{"formula": "V2Mn3CoGe2", "sg": "R3m", "xc": "DFT-PBEsol", "VRH shear modulus G [GPa]": 123.6, "polycrystalline Young's modulus (Hill) [GPa]": 318.8, "C11 [GPa]": 420.7, "C12 [GPa]": 173.1, "C13 [GPa]": 164.4, "C33 [GPa]": 429.2}